A vacancy on the N sublattice complexed with Fe replacing Ga in hexagonal gallium(III) nitride (charge +2, spin 2, about Cs symmetry, nucleus: Ga with 4 N at 1.94 to 1.96 Å, 3.09 Å from the atom with the most spin, mean of 2 alike) was studied in DD-PBE0 on HSE06 geometries, where its quadrupole coupling eQVzz/h of ⁶⁹Ga equals 4.74 MHz and its net spin on the atom (in its Voronoi cell) equals 0.009 electrons.
Fd-3m Ge with [P_Ge] = 1.4×10²¹ cm⁻³ (3.12% of lattice sites) (regularly spaced neutral dopants, constrained to the pristine r2SCAN cell, no SO coupling, CBM assigned to the L point) was studied in LAK on r2SCAN geometries (remark: not checked against measurements), where its energy of the conduction valley at Γ relative to the band edge (undoped host) equals 0.032 eV, its change on doping in the energy of the conduction valley at Γ relative to the band edge equals -0.123 eV, its energy of the conduction valley at 0.81 of the way from Γ to X relative to the band edge (undoped host) equals 0.301 eV and its change on doping in the energy of the conduction valley at 0.81 of the way from Γ to X relative to the band edge equals 0.036 eV.
the gas-phase oxidative addition IrCp(CO) + HI → IrHCpI(CO) was studied in PBE0-D3(BJ) on a saddle from the learned potential OrbMol-v2 (remark: not checked against measurements; DFT didn't confirm this saddle; strong spin-orbit coupling is left out), where its transition-state electronic energy relative to the separated reactants (triplet path) equals -2.5 kJ/mol.
gaseous ZrCl3(NHMe) (name: trichloro(methylamido)zirconium) was studied in PBE0-D3(BJ)//ωB97X-D3(BJ) (remark: not checked against measurements), where its vertical ionization energy equals 9.55 eV, its adiabatic ionization energy equals 8.88 eV, its vertical electron affinity equals 0.53 eV, its adiabatic electron affinity equals 0.99 eV and its anion vertical detachment energy equals 1.57 eV.
Within r²SCAN, a vacancy of C in C (Fd-3m) (net spin 2 μB at charge 0 and 3 μB at charge -1, in a metastable form at charge 0) (remark: such values missed their lab check) is found to have an emission width at 0 K (electron capture at charge 0) of 0.20 eV and an emission width at 0 K (hole capture at charge -1) of 0.22 eV.
Within CCSD(T)//ωB97X-D3(BJ), dissociative ionization of gas-phase SnHBr2 by electron impact to give SnHBr⁺ + Br + 2e⁻ (remark: not checked against measurements) is found to have a thermochemical threshold energy at 0 K of 10.85 eV.
Within vdW-DF2, CO adsorbate on the clean (111) surface of palladium (non-dissociative adsorption, θ = 0.95 nm⁻²) (remark: the same calculation in r2SCAN+rVV10 missed its lab check) is found to have an adsorption energy (negative if bound) of -1.38 eV.
F on O's site in amorphous Ga-Zn oxide (Ga:Zn = 5:1) (charge +1, as a fluoride ion, with F bonded to Ga at 1.89 Å, Ga at 1.93 Å) was studied in r²SCAN (remark: a learned potential made the glass), where its highest harmonic wavenumber of the defect's atoms, with the host held equals 481 cm-1 and its Bader charge of that F equals -0.79 e.